orthorhombic lithium indium selenide (010) [Pna2$_1$, No. 33], d$_{slab}$ = 12.8 Å by PBE0@PBE => calculated band gap 3.33 eV; vs experiment: bulk LiInSe2 (orthorhombic, Pna21): band gap 2.86 eV (direct)
wurtzite silicon carbide (11$\bar{2}$0), d$_{slab}$ = 10.8 Å, hydrogen termination by DFT (PBE) => electron affinity 2.26 eV